When Ba2Pd6BiAs (R-3m) is calculated with r2SCAN, the N(EF) with SOC is 0.53 per eV per atom.
We ran r2SCAN on orthorhombic HfNiAs (Pnma) and found that its N(EF) with SOC is 0.44 per eV per atom.
We ran r2SCAN on cubic Ta6NiAu (Pm-3) and found that its N(EF) with SOC is 1.40 per eV per atom.
When triclinic Ti5Ta4Nb2 (P-1) is calculated with r2SCAN, the N(EF) with SOC is 1.42 per eV per atom and the spin-orbit-corrected cohesive energy E_coh is 5.95 eV atom⁻¹.